DFT results

We ran ensemble Monte Carlo (on r2SCAN's valleys corrected by HSE06) on InGaP2 (#33) and found that its mean velocity of electrons over their first 50 nm at 20 kV/cm is 1.75 10⁷ cm/s and its drift velocity of electrons at 20 kV/cm is 1.20 10⁷ cm/s. We ran ensemble Monte Carlo (on r2SCAN's valleys corrected by HSE06) on In5AsSe6 (C2) (bands: hse06, direction: fastest, kelvin: 300, field: 20, length: 50) and found that its mean velocity of electrons over their first 50 nm at 20 kV/cm is 1.07 10⁷ cm/s and its electron mobility along the field by Monte Carlo is 810 cm²/(V s).